First-principles data

r2SCAN on r2SCAN+rVV10 geometries run on hydroxylated alpha-phase Al₂O₃ (0001) with 15.3 × 10¹⁴ bridging OH groups per cm², C atom (in CH3O3S, which has no bond to the surface; bonded to 3 H and S) of reacted MeSO3H (split into CH3O3S (with no bond to the surface) and H (on O)), coverage 0.73 × 10¹⁴ cm⁻² (remark: other products may be lower) finished: Bader charge of C (ground state) = -0.15 e, Bader charge of C (with the core hole, counting its charge) = -1.19 e, adsorbate's gain of Bader electrons with the core hole (which overstates the charge transfer) = 0.08
optB88-vdW//rev-vdW-DF2 run on CO* on N-precovered Rh(111), 6.0 N nm⁻², lateral cell area: 1.01 nm² (remark: the same calculation in rev-vdW-DF2 missed its lab check on clean surfaces; the layer has a lower arrangement that the search missed) finished: adsorption energy (negative if bound) = -1.79 eV, change in adsorption energy from the clean surface (positive if weaker) = 0.21 eV